DFT results

Crystal & System & Theory & Remark & Result \\
\hline
reaction Rh(CH2CHCHCH2)(Cp)* → Rh(CH2CHCHCH2)* + (Cp)* on Rh(111) & - & rev-vdW-DF2 & this method missed its lab check; the saddle has no imaginary mode on a rigid slab & activation barrier from the adsorbed reactant 0.00 eV; energy of the transition state relative to the gas-phase reactant -2.83 eV \\
bare TiN(100) & reaction HBpin → C6H12BO2* + H* (by C-H scission, on the surface's metal atoms; HBpin = pinacolborane), 1.16 nm² cell & optB88-vdW//r²SCAN+rVV10 & not checked against measurements & reaction energy (from the separated reactants to the adsorbed products, with the surface annealed) -0.05 eV \\
elementary step *Zn(C$_2$H$_5$) + *RuOF$_4$ → *Zn(C$_2$H$_5$)F + *RuOF$_3$ on the Ru(0001) surface & - & harmonic transition-state theory on r²SCAN+rVV10//rev-vdW-DF2 & the same calculation in rev-vdW-DF2 missed its lab check on barriers & log10 of the backward rate constant in s⁻¹ (300 °C, per site at unit coverages) 7.6 \\
bare W(110) & reaction Hf(OtBu)4 → C16H35HfO4* + H* (by C-H scission; Hf(OtBu)4 = tetrakis(tert-butoxo)hafnium) at a full inhibitor layer of butanethiol (bound by BuSH → C4H9* + S* + ½ H2; 2.7 per nm²), less one molecule per cell,, 1.48 nm² cell & optB88-vdW//r²SCAN+rVV10 & not checked against measurements & transition-state energy (relative to the separated reactants) -0.62 eV; activation barrier (from the adsorbed state) 0.93 eV; shift of the transition-state energy by the inhibitor (inhibited less uninhibited surface, each at its best site) 1.73 eV; reaction energy (from the separated reactants to the adsorbed products) -1.58 eV \\